Calculated properties

## (100)-oriented Hf2Al3 surface (space group Fdd2), outermost layer HfAl, subsurface Al
r²SCAN results
Δz of surface Hf (positive away from the slab center): -0.17 angstrom
Δz of surface Al (positive away from the slab center): 0.02 angstrom

## (100)-oriented FeTaTe3 surface (space group P21/m), outermost layer Te, subsurface Te and Te
r2SCAN+rVV10 results
Δz of surface Te (positive away from the slab center): 0.02 angstrom

## (100)-oriented CaLaAl3O7 surface (space group P21), outermost layer a half-occupied layer of La, subsurface Ca
r²SCAN results
Δz of surface La (positive away from the slab center): -0.29 angstrom

## (100)-oriented La2Si3O9 surface (space group C2/m), outermost layer O, subsurface LaO
r²SCAN results
Δz of surface O (positive away from the slab center): 0.13 angstrom

## Cu5Sn2S7 (space group C2), (20-1) surface, ending in half a plane of Cu over S
r²SCAN results
Δz of surface Cu (positive away from the slab center): -0.76 angstrom

## (100)-oriented LaCuMnSe3 surface (space group P21/m), outermost layer Se, subsurface Mn, Se and La
r²SCAN results
Δz of surface Se (positive away from the slab center): -0.04 angstrom

## Co5Al6 (space group Immm), (011) surface, ending in Al over Co and Al
r²SCAN results
Δz of surface Al (positive away from the slab center): -0.11 angstrom

## Ca2MnO4 (space group I4/mmm), (100) surface, ending in Ca2MnO4 over Ca2MnO4
r2SCAN+U results
Δz of surface Ca (positive away from the slab center): -0.21 angstrom
Δz of surface Mn (positive away from the slab center): -0.10 angstrom

## (001)-oriented Co2GaAl surface (space group P4/mmm), outermost layer a half-occupied layer of GaAl, subsurface 2 Co
r²SCAN results
Δz of surface Ga (positive away from the slab center): -0.08 angstrom
Δz of surface Al (positive away from the slab center): -0.16 angstrom

## MgB2C2 (space group Cmce), (111) surface, ending in B over C, B, C and BC
r²SCAN results
Δz of surface B (positive away from the slab center): -0.17 angstrom

## (103)-oriented BaZnBi2 surface (space group I4/mmm), outermost layer a half-occupied layer of Bi, subsurface Ba
r2SCAN+rVV10 results
Δz of surface Bi (positive away from the slab center): 0.00 angstrom

## (001)-oriented LaRhIn2 surface (space group Cmcm), outermost layer In, subsurface LaRh
r²SCAN results
Δz of surface In (positive away from the slab center): -0.13 angstrom

## (101)-oriented GdNiSb2 surface (space group P4/nmm), outermost layer Sb, subsurface NiSb
r²SCAN results
Δz of surface Sb (positive away from the slab center): 0.16 angstrom

## (10-12)-oriented SmPdP surface (space group P63/mmc), outermost layer PdP, subsurface 2 Sm
r²SCAN results
Δz of surface Pd (positive away from the slab center): -0.06 angstrom
Δz of surface P (positive away from the slab center): -0.23 angstrom

## (10-10)-oriented Fe6Ga2B surface (space group P-62m), outermost layer Fe, subsurface Ga
r²SCAN results
Δz of surface Fe (positive away from the slab center): -0.10 angstrom

## (10-10)-oriented Sr3RhTi2O9 surface (space group P-3m1), outermost layer a half-occupied layer of O, subsurface SrTiO, 2 O and SrRhO
r²SCAN results
Δz of surface O (positive away from the slab center): 0.32 angstrom

## CaRhSn2 (space group Cmcm), (001) surface, ending in Sn over CaRh
r²SCAN results
Δz of surface Sn (positive away from the slab center): -0.09 angstrom

## (112)-oriented CaNiGa4 surface (space group Cmcm), outermost layer Ga, subsurface Ni
r²SCAN results
Δz of surface Ga (positive away from the slab center): -0.07 angstrom

## (110)-oriented Ag2CuGeS4 surface (space group I-4), outermost layer a half-occupied layer of AgCu, subsurface S
r²SCAN results
Δz of surface Ag (positive away from the slab center): -0.67 angstrom
Δz of surface Cu (positive away from the slab center): -0.94 angstrom

## Sc2ZrN (space group Immm), (011) surface, ending in half a plane of Zr over Sc
r²SCAN results
Δz of surface Zr (positive away from the slab center): -0.25 angstrom

## AgCrF4 (space group P21/c), (10-1) surface, ending in F over F and AgCr
r2SCAN+U results
Δz of surface F (positive away from the slab center): -0.08 angstrom

## (0001)-oriented Cs3Nb2Cl9 surface (space group P63/mmc), outermost layer Cs, subsurface 3 Cl
r2SCAN+rVV10 results
Δz of surface Cs (positive away from the slab center): -0.09 angstrom

## (0001)-oriented Hf6CN2 surface (space group P-31m), outermost layer 3 Hf, subsurface CN2
r²SCAN results
Δz of surface Hf (positive away from the slab center): -0.04 angstrom

## (110)-oriented CdSb2 surface (space group Pna21), outermost layer Cd, subsurface CdSb2
r2SCAN+rVV10 results
Δz of surface Cd (positive away from the slab center): -1.15 angstrom

## (103)-oriented CaPd5P2 surface (space group Immm), outermost layer P, subsurface 2 Pd
r²SCAN results
Δz of surface P (positive away from the slab center): -0.02 angstrom

## (10-14)-oriented MnSnF6 surface (space group R-3), outermost layer F, subsurface F
r2SCAN+U results
Δz of surface F (positive away from the slab center): 0.02 angstrom

## La2Pd4InGa3 (space group P-4m2), (112) surface, ending in Ga over Pd
r²SCAN results
Δz of surface Ga (positive away from the slab center): -0.18 angstrom

## (102)-oriented MgBeTe2 surface (space group I-42d), outermost layer Te, subsurface Mg2Be2Te2
r2SCAN+rVV10 results
Δz of surface Te (positive away from the slab center): 0.14 angstrom

## (010)-oriented orthorhombic tungstia surface (space group Pbcn), outermost layer O, subsurface WO
r²SCAN results
Δz of surface O (positive away from the slab center): -0.14 angstrom

## (10-1)-oriented BiSb3S6 surface (space group P21/m), outermost layer Sb, subsurface S and S
r2SCAN+rVV10 results
Δz of surface Sb (positive away from the slab center): -0.10 angstrom

## (010)-oriented C12H8N4S4Zn surface (space group C2/c), outermost layer 2 S (out of C2H2S2), subsurface 2 C (out of C2H2), 2 N (out of ZnN2), 2 S, Zn (out of ZnN2), 2 H, 2 H (out of C2H2), 2 C, 2 C, 2 N, 2 C, C2H2 (out of C2H2S2) and 2 H
r2SCAN+rVV10 results
Δz of surface S (positive away from the slab center): -0.42 angstrom

## orthorhombic BaSi2 (space group Pnma), (010) surface, ending in Si over Ba2Si2
r²SCAN results
Δz of surface Si (positive away from the slab center): -0.01 angstrom